Calculated properties

r2SCAN+D3(BJ) run on Ge2S3Se (space group P3m1) (remark: doubtful: it includes the strain energy of another functional's geometry) finished: formation energy = -0.3 eV/atom
PET-OMAD-S (machine-learned potential) run on TaNbW2C2N2 (space group #25), 3/3 SL finished: formation energy = -0.8 eV/atom
PBEsol run on HfZr2MoC4 (space group #8) finished: formation energy = -0.3 eV/atom
r2SCAN run on AgAuTl2O4 (space group #187) (remark: doubtful: it includes the strain energy of another functional's geometry) finished: formation energy = -0.6 eV/atom
rSCAN run on PtNiSe2, sheet (remark: doubtful: it includes the strain energy of another functional's geometry) finished: formation energy = -0.2 eV/atom
PBEsol run on H2Cd2O2BrCl (space group #156), 2/2 SL finished: formation energy = -1.1 eV/atom
PBEsol run on CsLuScCAs (space group #99), 1/1 SL finished: formation energy = -0.4 eV/atom
MACE-MPA-0 (machine-learned potential) run on Y2Fe2CuNi6Pt (space group #187), 1/1 SL finished: formation energy = -0.3 eV/atom
MACE-MPA-0 (machine-learned potential) run on Mg4SSeTe2 (space group #99) finished: formation energy = -1.0 eV/atom
PBEsol run on MnCoPdNi (space group #47) finished: formation energy = 0.0 eV/atom
MACE-MPA-0 (machine-learned potential) run on hexagonal Gd2O3 (space group P-3m1) finished: formation energy = -3.6 eV/atom; vs experiment: Gd2O3 (Ia-3): formation enthalpy -1819.6 kJ/mol (298.15 K)
LDA run on BaSrTiSnO6 (space group P4/mmm), 2 + 2 superlattice finished: formation energy = -3.1 eV/atom
PET-OMat-S (machine-learned potential) run on In2Al4As4BiP (space group #156), 1/1 SL finished: formation energy = -0.3 eV/atom
PBE run on Sc2In (space group #194) finished: formation energy = -0.4 eV/atom
r2SCAN run on TaNbW2S4Se4 (space group Pm), 2 + 2 superlattice (remark: doubtful: it includes the strain energy of another functional's geometry) finished: formation energy = -0.9 eV/atom
r2SCAN+rVV10 run on HfTiNbN3 (space group #156) finished: formation energy = -1.7 eV/atom
SevenNet-0 (machine-learned potential) run on HfWN2 (space group #164) finished: formation energy = -0.9 eV/atom
PET-OMAD-S (machine-learned potential) run on CsSnBrICl (space group #123), 1/1 SL finished: formation energy = -1.3 eV/atom
PBEsol run on ZnPb4 (space group #68) finished: formation energy = 0.1 eV/atom
r2SCAN run on ZnCdSeTe (space group P3m1), 1 + 1 superlattice (remark: doubtful: it includes the strain energy of another functional's geometry) finished: formation energy = -0.7 eV/atom
PBEsol run on half-Heusler HfPdSn (space group F-43m) finished: formation energy = -0.8 eV/atom
PBE run on Sb2TaNbC4 (space group #156), 1/1 SL (remark: doubtful: it includes the strain energy of another functional's geometry) finished: formation energy = 0.6 eV/atom
PET-OMat-S (machine-learned potential) run on Pb3CdSe4 (space group R-3m) finished: formation energy = -0.5 eV/atom
LDA run on WVSe2Te2 (space group #156) finished: formation energy = -0.4 eV/atom
PET-MAD-S 1.6 (machine-learned potential) run on PbSnSSe (space group #160) finished: formation energy = -0.6 eV/atom
PBEsol run on TiPdCdZn (space group #25) finished: formation energy = -0.2 eV/atom
PBE run on ordered Ta0.5Nb0.5Ga3 (space group #65), 1/1 SL finished: formation energy = -0.2 eV/atom
PBE run on Hf2CN (space group #12) finished: formation energy = -1.4 eV/atom
PET-OMat-S (machine-learned potential) run on In2BiSbS4 (space group #12) finished: formation energy = -0.3 eV/atom
PBEsol run on LaPd2Ge2 (space group I4/mmm) (remark: doubtful: it includes the strain energy of another functional's geometry) finished: formation energy = -0.9 eV/atom
PBE run on PtNiGe2 (space group #26) finished: formation energy = -0.4 eV/atom
PBE run on TaNbCN (space group #25), 1/1 SL (remark: doubtful: it includes the strain energy of another functional's geometry) finished: formation energy = -0.7 eV/atom